- K2VS2F (P-3m1): r²SCAN shifted to the HSE06 gap calculated absorption onset energy minus bandgap 0.51 eV, direct absorption edge (α = 10 μm⁻¹) 2.17 eV, linear absorption coefficient (direct transitions, 589 nm) 0.00 per μm, limiting efficiency of a 0.5-micrometre-thick solar cell based on the direct absorption spectrum 13.9 %
- Hf1 Ir6 Ru1 (P4/mmm, tetragonal): r²SCAN nearest-neighbour Ir–Ir distance 2.65 Å, nearest-neighbour Ru–Ir distance 2.70 Å, nearest-neighbour Hf–Ir distance 2.76 Å